Computed values

Crystal; Space group; Case; Method; Remark; Highest phonon wavenumber at q = 0 (without LO–TO splitting) [cm^-1]
CaZrGeO₅; C2/c; under biaxial strain of -0.8% in the (001) plane; DFT-r2SCAN; without LO-TO splitting; 862
Ca2AgAuO4; C2/m; -; MACE-MPA-0 (machine-learned potential); without LO-TO splitting; 466
MgPb2SnS4; P2/m; -; PET-OMat-S (machine-learned potential); without LO-TO splitting; 241
ordered PbS₀.₂₅Se₀.₇₅; R3m; -; DFT-r2SCAN; without LO-TO splitting; 247
TiNbTaN₃; Cm; -; PET-OMAD-S (machine-learned potential); without LO-TO splitting; 602
GaAl₃Sb₃As; R3m; -; MACE-MPA-0 (machine-learned potential); without LO-TO splitting; 321
Sn2As2Te5; P-3m1; +2% biaxial strain in the (0001) plane; rVV10; without LO-TO splitting; 156
Ni₂AuIn; P4/mmm; -; PET-OMat-S (machine-learned potential); without LO-TO splitting; 215